| compound | symmetry | system | method | remark | defect formation energy [eV] |
|---|---|---|---|---|---|
| Zr2Nb2C3 | R-3m | neutral Nb-on-Zr antisite, 28-atom cell, from the pure elements | vdW-DF3-opt2 | doubtful: it includes the strain energy of another functional's geometry | 0.37 |
| YbAl2Si2 | P-3m1 | neutral missing Al atom (v_Al), 30-atom cell, from the pure elements | HSE06 | doubtful: it includes the strain energy of another functional's geometry | 2.78 |